Simulation summary

| compound | symmetry | system | functional | remark | directionally averaged hole effective mass (harmonic mean) [m_0] |
|---|---|---|---|---|---|
| LiC | Immm | -1% biaxial strain in the (001) plane | PBE | doubtful | 1.783 |
| monoclinic WO3 | P21/c | +4.5% biaxial strain in the (001) plane | PBE | doubtful | 1.619 |